At the DFT-r2SCAN level, the (102) surface of SrPO3F (P21/c) (ending in F (out of SrPO2F) over SrPO2 (out of SrPO2F) and O) shows a surface energy of 0.5 J/m².
According to DFT-r2SCAN, the (001) surface of SrIrIn2 (Cmcm) (ending in In over SrIr) has a surface energy of 0.9 J/m².
According to DFT-r2SCAN, tetragonal CuYP2 (112) (P4/nmm) (P termination above Y) has a surface energy of 1.0 J/m².
According to DFT-r2SCAN, the (001) surface of Ti5Si2P2 (Cmce) (ending in 2 Ti over Si) has a surface energy of 2.0 J/m².
At the DFT-r2SCAN level, the (0001) surface of V3C2 (R-3c) (ending in C over 3 V) shows a surface energy of 3.5 J/m².
At the DFT-r2SCAN level, rhombohedral BiBa2SbO6 (11-20) (R-3) (half a layer of O termination above O) shows a surface energy of 0.7 J/m².
At the DFT-r2SCAN level, orthorhombic Cu3Si (010) (Pmmn) (half a layer of CuSi termination above 2 Cu) shows a surface energy of 1.5 J/m².
According to DFT-r2SCAN, orthorhombic Pt5Ni (131) (Cmmm) (Pt5Ni termination above Pt5Ni) has a surface energy of 1.7 J/m².